Simulation summary

| compound | symmetry | case | functional | remark | result |
|---|---|---|---|---|---|
| RhTe6Br3 | R-3c | - | r2SCAN+rVV10 | - | Rh phonon band center 183 cm^-1; Te phonon band center 116 cm^-1; Br phonon band center 83 cm^-1 |
| BaSiP2 | I-42d | - | r2SCAN+rVV10 and r2SCAN | signs depend on the cell's orientation | d14 coefficient 5.1 pC/N; d36 coefficient 17.5 pC/N |
| ordered BaTe0.75S0.25 | Pmmm | - | r2SCAN+rVV10 | without LO-TO splitting | top zone-centre optical mode 167 cm^-1 |
| Rb2SeO4 | Pnma | - | r²SCAN | - | vibrational contribution to the free energy at 50 K 55 meV/atom; vibrational contribution to the free energy at 100 K 50 meV/atom; vibrational contribution to the free energy at 200 K 30 meV/atom; vibrational contribution to the free energy at 298 K 2 meV/atom; vibrational contribution to the free energy at 600 K -123 meV/atom; vibrational contribution to the free energy at 1000 K -344 meV/atom |
| Mg2ScO2(BO3) | Pbam | positive charge carriers (holes) | HSE06 + spin-orbit coupling | - | absolute Seebeck coefficient S(T = 900 K) at doping level N = 1e+18 cm⁻³ 820 uV/K; absolute Seebeck coefficient S(T = 900 K) at doping level N = 1e+19 cm⁻³ 622 uV/K; absolute Seebeck coefficient S(T = 900 K) at doping level N = 1e+20 cm⁻³ 424 uV/K; absolute Seebeck coefficient S(T = 900 K) at doping level N = 1e+21 cm⁻³ 232 uV/K |
| Ba2P2TeO9 | P-1 | - | r²SCAN | - | u_rms(Ba) along a at 298 K 0.097 Å; rms displacement of Ba along the b axis at 298 K 0.098 Å; rms thermal displacement of Ba atoms parallel to c at 298 K 0.101 Å; u_rms(P) along a at 298 K 0.083 Å; rms displacement of P along the b axis at 298 K 0.086 Å; rms thermal displacement of P atoms parallel to c at 298 K 0.085 Å |
| FeSe2 | Pa-3 | at T = 300 K | r²SCAN | - | force from third-order IFCs as % of that from second-order IFCs at classical thermal displacements 11; percentage contribution of four-phonon processes to the scattering of heat-carrying phonons 4; percentage contribution of tunneling to thermal conductivity 2 |
| MgAlO(PO4) | P21/c | positive charge carriers (holes) | r2SCAN + spin-orbit coupling | The holes are so heavy that they may hop rather than move in bands, which the calculation assumes | absolute Seebeck coefficient S(T = 300 K) at doping level N = 1e+18 cm⁻³ 723 uV/K; absolute Seebeck coefficient S(T = 300 K) at doping level N = 1e+19 cm⁻³ 525 uV/K; absolute Seebeck coefficient S(T = 300 K) at doping level N = 1e+20 cm⁻³ 329 uV/K; absolute Seebeck coefficient S(T = 300 K) at doping level N = 1e+21 cm⁻³ 150 uV/K |